First-principles data

At the B3LYP-D4/C-PCM with 12 explicit outer waters level, aqueous [V(C6H5O7)(H2O)3] (octahedral, triplet, ligand bound by 1 alcohol O and 2 carboxyl O, protonated at carboxyl O; ligand, in any protonation state: citrate) shows an average vanadium–alcohol O bond length of 1.893 angstrom, an average distance from vanadium to the coordinated carboxyl oxygen of 2.010 angstrom, a ⟨r(V–OH2)⟩ of 2.081 angstrom, a number of hydrogen bonds accepted from the solute by outer-shell water molecules of 6 and a H-bond count with outer waters (solute as acceptor) of 7.